Computed values

Al2Au (Fm-3m), Pd atom occupying an Au lattice site, chemical potentials bounded by the elemental phases or spontaneous vacancy formation, competing compounds not considered
functional: DFT (r2SCAN)
remark: not checked against measurements
solution energy of Pd under Au-rich conditions, relative to bulk Pd: -0.52 eV
solution energy of Pd under Al-rich conditions, relative to bulk Pd: -1.97 eV

IrAl (Pm-3m), Li on Ir's site
functional: PBEsol on r2SCAN geometries
remark: not checked against measurements; may not be converged with the cell's size
solution energy of Li relative to bulk Li and bulk Ir: 0.49 eV

TiSi (Pnma), Be atom occupying a Si lattice site, chemical potentials bounded by the elemental phases or spontaneous vacancy formation, competing compounds not considered
functional: PBEsol on r2SCAN geometries
remark: not checked against measurements
solution energy of Be under Ti-rich conditions, relative to bulk Be: -0.75 eV
solution energy of Be under Si-rich conditions, relative to bulk Be: 0.96 eV

TiSi2 (Cmcm), interstitial Cl, most stable site, Cl next to 4 Si and 3 Ti, host Si displaced off the lattice sites, Cl taken from HCl with release of H2
functional: r2SCAN+rVV10 on rescaled r2SCAN geometries
remark: not checked against measurements
solution energy E_sol excluding zero-point energy: 6.84 eV
ZPE-corrected solution energy (ZPE from r2SCAN): 6.86 eV

RhSi (Pnma), Na atom occupying a Rh lattice site
functional: DFT (r2SCAN)
remark: not checked against measurements
solution energy of Na relative to bulk Na and bulk Rh: 3.65 eV

IrSi (Pnma), Ni on Ir's site
functional: optB86b-vdW on r2SCAN geometries
remark: not checked against measurements
solution energy of Ni relative to bulk Ni and bulk Ir: 0.01 eV

AlV2C (P63/mmc), Ti atom occupying an Al lattice site
functional: DFT (r2SCAN)
remark: not checked against measurements
solution energy of Ti relative to bulk Ti and bulk Al: 0.51 eV

TaB2 (P6/mmm), interstitial Fe
functional: RPBE on r2SCAN geometries
remark: not checked against measurements; it pushes an atom of B off its site
E_sol(Fe) vs. bulk Fe: 4.23 eV

WC (P-6m2), Os atom occupying a W lattice site
functional: RPBE on r2SCAN geometries
remark: not checked against measurements
solution energy of Os relative to bulk Os and bulk W: 1.03 eV

Nb4N3 (I4/mmm), Ir on N's site, the lowest of the inequivalent sites
functional: PBEsol on r2SCAN geometries
remark: not checked against measurements
E_sol(Ir) vs. bulk Ir and N2: 7.28 eV

Hf (P63/mmc), substitutional In dopant
functional: RPBE on r2SCAN geometries
remark: not checked against measurements
E_sol(In) vs. bulk In: -0.27 eV

Ti3SiC2 (P63/mmc), interstitial Pd
functional: optB86b-vdW on r2SCAN geometries
remark: not checked against measurements
E_sol(Pd) vs. bulk Pd: 0.62 eV

extra Ir atom in borosilicate glass with four B to 15 Si, net charge +3, Fermi energy at midgap, cell average over ground-state sites
functional: DD-PBE0 on r2SCAN geometries
remark: not checked against measurements; the glass is a bond-switching model
E_sol vs. isolated Ir atom: 3.79 eV

Ir (Fm-3m), substitutional Y dopant
functional: PBEsol on r2SCAN geometries
remark: not checked against measurements
E_sol(Y) vs. bulk Y: -0.57 eV

AlTi2N (P63/mmc), Os atom occupying a Ti lattice site
functional: DFT (r2SCAN)
remark: not checked against measurements
solution energy of Os relative to bulk Os and bulk Ti: 2.75 eV

W2N (I41/amd), interstitial Si
functional: DFT (r2SCAN)
remark: not checked against measurements; the host's order may not be its lowest; the ideal crystal is unstable in this method; a lower, disordered structure isn't counted
E_sol(Si) vs. bulk Si: 4.60 eV

ZrSi2 (Cmcm), Ni atom occupying a Si lattice site, most stable of the symmetry-inequivalent sites
functional: optB86b-vdW on r2SCAN geometries
remark: not checked against measurements
solution energy of Ni relative to bulk Ni and bulk Si: -0.07 eV

Ta (Im-3m), Ga on Ta's site
functional: DFT (r2SCAN)
remark: not checked against measurements
E_sol(Ga) vs. bulk Ga: -0.39 eV

Ta4N5 (I4/m), Ru atom occupying a Ta lattice site, chemical potentials bounded by the elemental phases or spontaneous vacancy formation, competing compounds not considered
functional: PBEsol on r2SCAN geometries
remark: not checked against measurements
solution energy of Ru under Ta-rich conditions, relative to bulk Ru: 4.04 eV
solution energy of Ru under N-rich conditions, relative to bulk Ru: 1.21 eV

Pd2Si (P-62m), Os atom occupying a Pd lattice site, most stable of the symmetry-inequivalent sites
functional: RPBE on r2SCAN geometries
remark: not checked against measurements
solution energy of Os relative to bulk Os and bulk Pd: 1.45 eV

interstitial metal atom, W, in a-SiN:H with hydrogen concentration of 20 at.%, charge state q = 0, lowest-energy site per supercell, averaged over supercells
functional: DFT (r2SCAN)
remark: not checked against measurements; the glass is a bond-switching model
solution energy with bulk tungsten as the reference state: 2.38 eV
E_sol vs. isolated W atom: -5.55 eV

extra Rh atom in organosilicate glass (SiCOH) with CH2 as a quarter of its bridges, net charge -1, Fermi energy at midgap, cell average over ground-state sites
functional: r2SCAN+rVV10 on r2SCAN geometries
remark: not checked against measurements; the glass is a bond-switching model
solution energy with bulk rhodium as the reference state: 4.03 eV
E_sol vs. isolated Rh atom: -1.76 eV

Mo2C (Pbcn), Rh atom occupying a C lattice site
functional: RPBE on r2SCAN geometries
remark: not checked against measurements
Rh impurity formation energy, referenced to bulk Rh and diamond: 4.74 eV

Pt (Fm-3m), Ar bound to a monovacancy, 12-fold Pt-coordinated Ar, vacancy E_f included, Ar chemical potential set by Ar gas
functional: PBEsol on rescaled r2SCAN geometries
remark: not checked against measurements; run without spin, though r2SCAN would give the crystal moments
solution energy E_sol excluding zero-point energy: 5.76 eV
ZPE-corrected solution energy (ZPE from r2SCAN): 5.80 eV